Calculated properties

Q: What does DFT-r2SCAN give for LaIrSi3 (I4mm)?
A: The density is 7.61 g/cm^3, the energy above the lowest-energy combination of other phases is -60 meV per atom, the cohesive energy is 5.90 eV per atom and the total DOS at the Fermi energy is 0.31 per eV per atom.

Q: What does r²SCAN+rVV10 give for SnNa2Se3 (Cc)?
A: The density is 3.70 g/cm^3, the energy above the lowest-energy combination of other phases is 51 meV per atom and the cohesive energy is 3.20 eV per atom.
Experiment gives SnNa2Se3 (orthorhombic) a density of 3.86 g/cm³ (single crystal, calculated from X-ray cell).

Task: estimate the r²SCAN+rVV10 result for K2TlAs5S9 (P1).
Answer: density 3.46 g/cm^3 and cohesive energy 3.23 eV per atom

Task: estimate the DFT-PBEsol result for NiSiSe (Pca21).
Answer: density 6.14 g/cm^3 and total DOS at the Fermi energy 0.02 per eV per atom

Q: What does DFT-r2SCAN give for MoPbCa2O6 (P21)?
A: The density is 5.91 g/cm^3 and the cohesive energy is 5.46 eV per atom.

Task: estimate the r²SCAN+D4 result for ZnTiH2Se4 (P-1).
Answer: density 4.18 g/cm^3 and energy above the lowest-energy combination of other phases 102 meV per atom

Q: What does DFT-r2SCAN give for Y2Ti3WO12 (P21/c)?
A: The density is 5.63 g/cm^3, the energy above the lowest-energy combination of other phases is -16 meV per atom and the cohesive energy is 6.91 eV per atom.

Q: What does DFT-r2SCAN give for Al2LaCaSi2 (P-6m2)?
A: The density is 3.52 g/cm^3, the energy above the lowest-energy combination of other phases is 25 meV per atom, the cohesive energy is 4.33 eV per atom and the total DOS at the Fermi energy is 0.40 per eV per atom.